Simulation summary

At the DFT-r2SCAN level, monoclinic GeCSn6 (space group Cm) shows a mean distance from the Sn site to its first shell of neighbours of 2.740 Å.

According to DFT-PBEsol, Al8C3Sn3 (space group C2/m) has a mean distance from the Sn site to its first shell of neighbours of 2.746 Å.

According to DFT-PBEsol, monoclinic Sn3In2Ag2Au3 (space group C2/m) has a mean distance from the Sn site to its first shell of neighbours of 3.224 Å.